DFT results

## CsCl-type InBi
r²SCAN results
remark: doubtful: it includes the strain energy of another functional's geometry
relative energy vs. the P4/nmm polymorph: 113.8 meV/atom